{"formula": "Lu1 O3 Y1", "sg": "Pnma", "case": "+3% biaxial strain in the (100) plane, other dimensions held", "xc": "DFT-r2SCAN", "CBM effective mass [m0]": 0.44}
{"formula": "C6H6O4", "sg": "P21", "case": "at 2 GPa", "xc": "HSE06+D3", "calculated band gap E_g [eV]": 4.60}
{"formula": "Hf1 Pd2 Si4 Zr1", "sg": "Pm", "xc": "PET-OMAD-S (machine-learned potential)", "bulk elastic modulus [GPa]": 141}
{"formula": "Bi2GeO5", "sg": "Cmc21", "case": "-3.6% uniaxial strain along [010], other dimensions held", "xc": "DFT-PBEsol", "directional harmonic mean hole mass ⟨1/m_h*⟩⁻¹ [m0]": 1.464, "E_strain [meV/atom]": 8.703, "applied uniaxial stress (σ > 0 for tension) [GPa]": -5.292}
{"formula": "MgCrBr6", "sg": "R-3", "xc": "PBEsol+DMFT", "largest persistent d-electron local moment in the paramagnet [μB]": 2.755, "maximum equal-time d-shell moment [μB]": 3.089}
{"formula": "silicon(IV) oxide (SiO2)", "sg": "P6322", "experimental value": "SiO2 (cristobalite): refractive index 1.487 (at 589 nm)", "xc": "DFT-HSE06", "photon energy at which the absorption coefficient reaches 10 μm⁻¹ [eV]": 9.686, "reflectance at 589 nm [%]": 2.799, "real part of the complex refractive index at 589 nm": 1.402, "optical extinction coefficient at a wavelength of 589 nm": 0.000, "real part of the complex refractive index at 193 nm": 1.475, "optical extinction coefficient at a wavelength of 193 nm": 0.000}
{"formula": "As4 Ga2 Sr3", "sg": "C2/m", "case": "+1% uniaxial strain along [010]", "experimental value": "unstrained As4 Ga2 Sr3 (C2/c): density 4.847 g/cm³ (single crystal, 200 K, calculated from X-ray cell)", "xc": "DFT-r2SCAN", "cell parameter a [Å]": 14.23, "b lattice parameter [Å]": 4.291, "c [Å]": 10.29, "calculated density [g/cc]": 4.677, "mean nearest-neighbor separation [Å]": 2.651, "minimum distance from As to its nearest neighbors [Å]": 2.406}
{"formula": "Ge1 H8", "sg": "I-4m2", "case": "at 1 GPa", "xc": "GLLB-SC", "directional harmonic mean hole mass ⟨1/m_h*⟩⁻¹ [m0]": 2.994}
{"formula": "Lu1 Ni1 Pb1", "sg": "P63mc", "xc": "DFT-PBEsol", "volume [Å³ per atom]": 19.9}
{"formula": "Se4 V1 Zn2", "sg": "I-4", "case": "+1.2% biaxial strain in the (001) plane", "xc": "DFT-r2SCAN", "volume [Å³ per atom]": 24.5}
{"formula": "Ba1 Cu1 H6 Ti1", "sg": "F-43m", "case": "+1% uniaxial strain along [111]", "xc": "DFT-PBEsol", "density of states within about 0.2 eV of the Fermi energy [states/eV per atom]": 0.722, "spin polarization ratio near the Fermi energy [%]": 88.78, "max. atomic spin moment m_s [μB]": 0.814, "E_strain [meV/atom]": -1.028, "applied uniaxial stress (σ > 0 for tension) [GPa]": 0.454}
{"formula": "hexagonal FeGe", "sg": "P6/mmm", "case": "+2.4% uniaxial strain along [11-20]", "experimental value": "unstrained FeGe (B20, P213): saturation moment per atom 0.5 μB (bulk, field-saturated helimagnet)", "xc": "DFT-r2SCAN", "net magnetic moment μ [μB per atom]": 1.12}